First-principles data

crystal & symmetry & case & theory & remark & result \\
\hline
Ag2 Li1 P1 Se4 & I-42m & - & PET-OMAD-S (machine-learned potential) & - & shear modulus (VRH average) 11.36 GPa; Young's modulus (Voigt–Reuss–Hill average) 31.22 GPa; elastic stiffness coefficient c11 49.92 GPa; elastic stiffness coefficient c12 33.16 GPa; elastic stiffness coefficient c13 38.85 GPa; elastic stiffness coefficient c33 56.32 GPa \\
Y2InAlN4 & Pm & neutral N vacancy (site 4 of 4), 32-atom cell, from the pure elements & mBEEF & doubtful: it includes the strain energy of another functional's geometry & defect formation enthalpy ΔH_f 2.3 eV \\
Au4Cu3In & C2/m & neutral Cu vacancy (next to 8 Au and 4 Cu), 32-atom cell & r2SCAN & - & near-Fermi-level density of states (DOS, window half-width ≈ 0.4 eV) 0.306 states/eV per atom \\
Ag7 Al3 Ca2 & P2/m & neutral Ca on the Ag site (Ca_Ag) (site 2 of 5), pure-element reservoirs, 24-atom supercell & LDA & doubtful: it includes the strain energy of another functional's geometry & defect formation enthalpy ΔH_f -0.1 eV \\